Calculated properties

tungsten molybdenum selenide (W3MoSe8) [Pmm2], +3.6% uniaxial deformation along [010], cell otherwise fixed / PBE+D3(BJ) / average nearest-neighbour interatomic distance: 2.535 angstrom / d_min(W–first shell): 2.531 angstrom / distance from W to its farthest first-shell neighbor: 2.537 angstrom
mercury zinc oxide (HgZnO2) [P3m1], cell parameters taken from CdZnO2 / DFT (PBE) / average nearest-neighbour interatomic distance: 2.038 angstrom / mean bond length between the Hg site and its 4 nearest neighbours: 2.233 angstrom
cadmium aluminum gallium sulfide (Cd2Al3GaS8) [C2], +4.5% biaxial (010) strain at constant perpendicular cell length / r2SCAN meta-GGA / average nearest-neighbour interatomic distance: 2.327 angstrom / d_min(Cd–first shell): 2.615 angstrom / distance from Cd to its farthest first-shell neighbor: 2.619 angstrom
TiMoCSi [R3m], applied [11-20]–[1-100] shear of +2.4% / r2SCAN meta-GGA / average nearest-neighbour interatomic distance: 2.235 angstrom / d_min(Ti–first shell): 2.093 angstrom / distance from Ti to its farthest first-shell neighbor: 2.104 angstrom
Sc2Mg intermetallic [P63/mmc], cell parameters taken from Sc2Al / r2SCAN meta-GGA / average nearest-neighbour interatomic distance: 2.911 angstrom / mean bond length between the Mg site and its 11 nearest neighbours: 3.086 angstrom
silver lead oxide (Ag5Pb2O6) [P-31m], applied [0001]–[11-20] shear of +4.5% / r2SCAN meta-GGA / average nearest-neighbour interatomic distance: 2.168 angstrom / d_min(O–first shell): 2.117 angstrom / distance from O to its farthest first-shell neighbor: 2.319 angstrom
platinum gold cadmium germanide (Pt2Au2CdGe) [P-6m2], cell parameters taken from Ni2Au2CdGe / DFT (PBE) / average nearest-neighbour interatomic distance: 2.619 angstrom / mean bond length between the Pt site and its 11 nearest neighbours: 2.780 angstrom
indium telluride (In7Te10) [R32], +2.4% biaxial (11-20) strain at constant perpendicular cell length / DFT (PBEsol) / average nearest-neighbour interatomic distance: 2.789 angstrom / d_min(In–first shell): 2.745 angstrom / distance from In to its farthest first-shell neighbor: 2.870 angstrom